The reaction O-H* + MoCl5 → O-MoCl4* + HCl at a full inhibitor layer of (dimethylamino)trimethylsilane (bound by SiMe3(NMe2) + H* → SiC3H9* + C2H7N; 2.8 per nm²) on OH-terminated amorphous SiO2 (4.1 OH nm⁻²) (10 Pa gas pressure, 1.45 nm² cell) was studied in transition-state theory on optB88-vdW//r2SCAN+rVV10 (remark: not checked against measurements; an unconfirmed saddle; one patch of a glass that a learned potential made; the slab has a lower form; with estimated vibrations), where its log10 of the rate constant from the adsorbed state in s⁻¹ at 400 °C equals -4.9. Within transition-state theory on HSE06-D3(BJ)//r2SCAN+rVV10, the reaction [C5HF6O2]* + Ru(EtCp)2 → EtCp* + [C5HF6O2]Ru(EtCp) (Ru(EtCp)2 = bis(ethylcyclopentadienyl)ruthenium) at a full inhibitor layer of hexafluoroacetylacetone (enol) (bound by Hhfac + NH2* → C5HO2F6* + NH3; 1.7 per nm²) on a-Si3N4 slab terminated by NH2 (4.3 nm⁻²) and NH (4.3 nm⁻²) (10 Pa gas pressure, 1.16 nm² cell) (remark: not checked against measurements; from a constrained structure, not a true saddle; its edge-sharing tetrahedra may be unusually reactive; one patch of a glass that a learned potential made; the slab has a lower form; with estimated vibrations) is found to have a log10 of the rate constant from the adsorbed state in s⁻¹ at 250 °C of -39.0.